Q: What does PBEsol ΔSCF on HSE06 geometries give for a Si atom (bonded to 4 O at 1.59 to 1.61 Å; 6.1 Å into the amorphous SiO2 from the interface) in a stack of model 2 of the amorphous HfO<sub>2</sub>/amorphous SiO<sub>2</sub> heterostructure (remark: atoms' shifts narrowly missed their lab check; one small model of the interface; the frozen core made Si's shifts 12% too large in test molecules)?
A: The E<sub>B</sub> − ⟨E<sub>B</sub>⟩ for Si 2p (average taken inside the amorphous SiO<sub>2</sub>) is -0.04 eV, the Si 2p binding energy shift without final-state screening, measured from the average line inside the amorphous SiO<sub>2</sub> is -0.08 eV and the ΔBE(Si 2p) from final-state screening (vs. a-SiO<sub>2</sub> interior average) is 0.04 eV.

Task: estimate the DFT (r2SCAN) result for Sc-doped polar orthorhombic Hf<sub>0.25</sub>Zr<sub>0.75</sub>O<sub>2</sub> (Pca2₁) with Sc on 6.25% of cation sites and charge-compensating vacancies on 1.56% of O sites (no applied stress, one SQS realization with cell contents Zr<sub>23</sub>Hf<sub>7</sub>Sc<sub>2</sub>O<sub>63</sub>) (remark: not checked against measurements).
Answer: unit-cell edge length a 5.268 angstrom, unit-cell parameter b 5.061 angstrom and unit-cell parameter c 5.098 angstrom

Task: estimate the rev-vdW-DF2 result for one Bi atom on free-standing monolayer 1H-NbS2 with two S vacancies, one in each face and as close as they can be (where it lands).
Answer: Bader effective charge of Bi, positive for electron loss 0.40 e, atomic moment of bismuth by Hirshfeld analysis 0.00 μ_B, total magnetic moment 0 μ_B and nearest-neighbour Bi–Nb distance 2.99 angstrom

Task: estimate the a collision-limit estimate on CCSD(T)//PBE0-D3(BJ) with Lindemann falloff result for the gas-phase reaction CH3N(CH3)CHCHN(CH3)CH3 → CH3N(CH3)CHCHNCH3 + CH3 (remark: not checked against measurements).
Answer: log10 of the upper limit to the rate constant in s⁻¹ at 300 °C in 100 Pa of N<sub>2</sub> -2.4

Task: estimate the HSE06 on r²SCAN geometries result for an In atom (bonded to 5 O at 2.06 to 2.28 Å) in amorphous InGaZnO4 (defect-free, quenched sample 1) (remark: such values missed their lab check, which had only other elements; a learned potential made the glass).
Answer: nuclear quadrupole interaction constant C_Q(¹¹⁵In) -182 MHz

Task: estimate the transition-state theory on r²SCAN+rVV10 result for the reaction [C6H5N]H* + Ru(EtCp)(NC4H4) → [C6H5N]Ru(NC4H4)* + EtCpH (Ru(EtCp)(NC4H4) = (ethylcyclopentadienyl)(pyrrolyl)ruthenium) at a full inhibitor layer of aniline (bound by aniline → C6H6N* + ½ H2; 1.9 per nm²) on bare ruthenium(0001) (10 Pa gas pressure, 1.57 nm² cell) (remark: not checked against measurements; a higher saddle may lie on the way; other bonds change too; with estimated vibrations).
Answer: log10 of the site-normalised net rate (s⁻¹) at 150 °C, parallel reactions not considered -9.3, log10 of the site-normalised net rate (s⁻¹) at 250 °C, parallel reactions not considered -5.0 and log10 of the site-normalised net rate (s⁻¹) at 350 °C, parallel reactions not considered -2.1

Q: What does ωB97M-V/SMD//B3LYP-D4 give for the oxidation of the Si-Ge bond in the SiGe cluster model SiH<sub>2</sub>(OH)-GeH<sub>3</sub> by aqueous peracetic acid (3 additional explicit water molecules, 1 M etchant, stepwise oxidation) (remark: this method missed its lab check; ωB97M-V's barriers for Ge and SiGe are far above those from measured etch rates)?
A: The activation free energy at 25 °C (largest rise from the reactants or any earlier minimum) is 81.2 kJ/mol, the log10 of the Eyring rate constant per bond (s⁻¹) at 25 °C and 1 M etchant is -1.4 and the log k<sub>2</sub> (Eyring, per bond, k<sub>2</sub> in M⁻¹ s⁻¹, 25 °C, infinite dilution) is -1.4.

Task: estimate the LAK on r²SCAN geometries result for an O atom (neighbours Zn at 1.95 Å (which has 4 O), In at 2.18 Å (6 O), In at 2.20 Å (4 O), In at 2.23 Å (5 O); 2.85 Å from the defect) at an O vacancy holding two H (charge 0; as two H on metals; the missing O was bonded to 2 In and 2 Zn; nearest metals Zn at 1.8 Å, In at 2.2 Å, In at 2.4 Å, Zn at 3.0 Å and Ga at 3.4 Å) in amorphous mixed oxide of indium, gallium and zinc in the atomic proportions 1:1:2 (remark: such values missed their lab check; a learned potential made the glass).
Answer: ¹⁷O quadrupole coupling C_Q (eQV_zz/h) 1.68 MHz and η (EFG) 0.36

Q: What does HISS give for defect complex of an oxygen vacancy and an added nitrogen atom near the a-Al<sub>2</sub>O<sub>3</sub>/a-InGa<sub>3</sub>Zn<sub>2</sub>O<sub>8</sub> heterointerface (0.8 Å deep in a-InGa<sub>3</sub>Zn<sub>2</sub>O<sub>8</sub>, measured from interface 2) (remark: one site in one model; shallow levels aren't counted; includes a wider rearrangement of the stack)?
A: The stable charge state at the VBM of amorphous InGa<sub>3</sub>Zn<sub>2</sub>O<sub>8</sub> is 4 e and the stable charge q with the Fermi energy at the amorphous InGa<sub>3</sub>Zn<sub>2</sub>O<sub>8</sub> conduction-band edge is -1 e.

Q: What does ωB97M-V/SMD//B3LYP-D4 with no outer waters give for MoF<sub>2</sub>(H<sub>2</sub>O)<sub>4</sub>⁺ (aq) (octahedrally coordinated, quartet spin state)?
A: The E<sub>HOMO</sub> is -8.351 eV, the ε<sub>LUMO</sub> (orbital may be diffuse) is 0.425 eV, the continuum-model energy of solvation is -451.9 kJ/mol and the μ about the COM is 17.39 D.

Q: What does RPBE give for pseudomorphic Ta on Al(111) (remark: the same calculation in r2SCAN+rVV10 missed its lab check on wetting)?
A: The energy cost per film atom of growing monolayer 1 from strain-free bulk metal (negative when wetting is favoured) is 0.76 eV, the energy per atom to add ML 2, referenced to strain-free bulk metal is -0.02 eV, the energy per atom to add ML 3, referenced to strain-free bulk metal is 0.17 eV, the areal energy cost of depositing the first monolayer from the bulk metal (negative if favorable) is 1.70 J/m², the binding energy per atom of the first monolayer relative to free atoms (positive = bound) is 6.72 eV and the E<sub>buried</sub> − E<sub>overlayer</sub> per film atom, for the first monolayer under the top substrate layer is -0.93 eV.

Q: What does LAK on r²SCAN geometries give for a Zn atom (bonded to 4 O; 2.76 Å from the defect) at interstitial H (charge -1; as a hydroxyl; nearest metals In at 2.5 Å, Zn at 2.7 Å, Zn at 2.7 Å, Zn at 2.7 Å and Zn at 2.7 Å) in amorphous In-Ga-Zn oxide (In:Ga:Zn = 1:1:4) (remark: such values missed their lab check; a learned potential made the glass; metals trap two of the electrons, and in HSE06 such forms are almost never as stable as charge +1; includes a lasting rearrangement of the glass)?
A: The ⁶⁷Zn quadrupolar coupling constant C_Q is 17.0 MHz.

Task: estimate the DFT-PBEsol result for the band of the rock of GeH3 bonded to Ge (2 modes per cell) at the reacting site after the step GeH4(g) → GeH3* + H* (at neighbouring atoms of two dimers in one row (bare Si and bare Ge)) on adsorbate-free Si(001)-(2x1) (in-plane cell area of 2.4 nm²) (remark: the product may have lower forms).
Answer: intensity-weighted average harmonic wavenumber 443 cm^-1

Q: What does hybrid DFT (HSE06) give for the complex formed by a H interstitial defect and a H interstitial defect in m-hafnia (charge -1, spin 1/2, about Ci symmetry, nucleus: Hf with 2 H at 2.05 to 2.49 Å and 7 O at 2.07 to 2.28 Å, 2.05 Å from the atom with the most spin, mean of 2 alike) (remark: hardly checked against measurements for such a metal; this charge is never the stable one; the orbital term is left out, and may be large; the isotropic part lacks core polarization)?
A: The ¹⁷⁷Hf HFC principal value A<sub>ii</sub> (lowest in magnitude) is 54.4 MHz, the ¹⁷⁷Hf HFC principal value A<sub>ii</sub> (second largest in magnitude) is 57.8 MHz and the principal component of A(¹⁷⁷Hf) with the largest absolute value is 82.7 MHz.

Task: estimate the PBE0-D3(BJ)//ωB97X-D3(BJ) result for the gas-phase dissociative electron attachment e⁻ + SnCl3(NHMe) → SnCl2(NHMe) + Cl⁻ (remark: not checked against measurements).
Answer: thermochemical threshold at 0 K -0.09 eV

Q: What does rev-vdW-DF2 give for the reaction Mo(cyclo[CCHCHCHCHCH])* → Mo* + cyclo[CCHCHCHCHCH]* on Mo(110) (remark: this method puts whole depositions too far uphill)?
A: The energy of reaction with all species adsorbed separately is 0.51 eV.

Task: estimate the r²SCAN+rVV10 result for a Mo interstitial defect in zinc telluride (space group F-43m) (remark: this charge state isn't settled).
Answer: net atomic charge of Mo from Bader analysis, defect charge state +2 0.72 e

Task: estimate the hybrid DFT (HSE06) result for V_O in TiN(001)/m-HfO<sub>2</sub>(010)/TiN(001) with 3.7 additional O/nm² (in monoclinic HfO<sub>2</sub>, 4.3 Å from the outermost electrode layer at interface 2, site with 4 Hf nearest neighbours, areal density 9.4×10¹³ cm⁻²) (remark: one site in one model; includes a wider rearrangement of the stack; not checked against measurements).
Answer: formation energy at the metal gate Fermi level, chemical potential from O<sub>2</sub> molecules 5.44 eV, E(O in the electrode on an inner N site, that N displaced towards or into the interface) − E(O at this site) 6.46 eV, O scavenging energy, site to pre-existing electrode N vacancy (negative if favorable) 1.63 eV and reaction energy for moving this site's oxygen atom to the nearer interface (negative = exothermic) 3.20 eV

Task: estimate the r²SCAN on r²SCAN+rVV10 geometries result for the reaction Si-H + H2O → Si-OH + H2 of one molecule with one Si-H bond in amorphous SiC:H dielectric whose H atomic fraction is 42% (represented by Si<sub>40</sub>C<sub>44</sub>H<sub>60</sub>) (for a single 1.49 Å bond chosen for its low-energy transition state, bond lengths at the attacked atom Si–H 1.49 Å and Si–C 1.86, 1.90 and 1.92 Å, departing H bound to 1 Si) (remark: barely checked against measurements; the glass is a bond-switching model; probably about 0.2 eV too low, to judge by coupled cluster on molecules).
Answer: energy of the activated complex relative to the free gas and the bare glass 1.39 eV and barrier to reaction from the molecule's energetically most favourable state beside the bond 1.63 eV

Task: estimate the HISS result for O interstitial in an amorphous In-Ga mixed oxide (In:Ga = 1:1 by moles of metal) (where the defect of charge 0 is a peroxide species, first O coordinated to Ga at 1.91 Å and In at 2.34 Å, second to In at 2.13 and 2.28 Å) (remark: a learned potential made the glass; not checked against measurements, and a related check on crystals missed; a single hole may be bound too weakly; one site in one model; includes a lasting rearrangement of the glass).
Answer: effective electron correlation energy (U) -0.63 eV

Task: estimate the PBE0-D3(BJ)//ωB97X-D3(BJ) result for the gas-phase ion-pair formation e⁻ + LuH2 → LuH⁺ + H⁻ + e⁻ (remark: not checked against measurements).
Answer: thermochemical threshold at 0 K 8.34 eV

Q: What does HSE06//r²SCAN+rVV10 give for the removal of one surface atom as InH3(g) on initially bare InP(110), after adsorbing 8.2 H per nm² (1.47 nm² cell) (remark: not checked against measurements; an upper bound)?
A: The minimum removal energy over the sites sampled, any ligands coming from the surface is 5.79 eV.

Task: estimate the r²SCAN ΔSCF on r²SCAN+rVV10 geometries result for a C atom (in C13H17Hf; bonded to 3 C and Hf; one of 2 alike) of the adsorbed product of the step O-H* + Hf(MeCp)2Me(OMe) → O-Hf(MeCp)2Me* + MeOH on α-cristobalite SiO2(101) with 4.9 single silanols per nm² (coverage 0.61 per nm²) (remark: its lab check passed, but had no case like this; the product may have lower forms).
Answer: E<sub>B</sub>(C 1s) (adsorbate-free surface E<sub>vac</sub> = 0, calibrated to one experimental line) 290.24 eV

Task: estimate the ωB97M-V//PBE0-D3(BJ) result for the gas-phase reaction Nb(CF3)Cl4 → NbCl4 + CF3 (remark: not checked against measurements).
Answer: DH_298 (bond dissociation enthalpy) 135.6 kJ/mol, reaction free energy at 298 K and 1 bar 81 kJ/mol, reaction free energy at 500 K and 1 bar 44 kJ/mol and reaction free energy at 700 K and 1 bar 9 kJ/mol